Calculated properties

Compound & System & Theory & Remark & Defect-induced ΔE_B(Si 2p) (initial state, one atom 4.1 Å from the defect center, higher of 2 distinct values there) [eV] & Defect-induced initial-state ΔE_B(Si 2p) for one atom at a distance of 4.2 Å from the defect center [eV] \\
\hline
(001)Si/SiO2 structure at 1.5% equibiaxial compressive strain & Si dangling bond (backed by three Si, a centre of the Pb family) (charge -1; 0.7 Å into the Si from the interface; nearest its centre are Si at 0.0 Å, Si at 2.3 Å and Si at 2.3 Å) in a stack & PBEsol on HSE06 geometries & atoms' shifts narrowly missed their lab check; one small model of the interface & -0.28 & -0.29 \\